DFT results

| compound | system | functional | remark | reaction barrier from the adsorbed state [eV] |
|---|---|---|---|---|
| amorphous Al₂O₃ with 7.2 OH/nm² | reaction InMe3 → InMe2* + Me* (InMe3 = trimethylindium), surface cell area 1.11 nm² | ωB97M-V//r²SCAN+rVV10 | r2SCAN+rVV10 missed its lab check on barriers; includes a surface proton's move; one patch of a glass that a learned potential made; the slab has a lower form | 0.43 |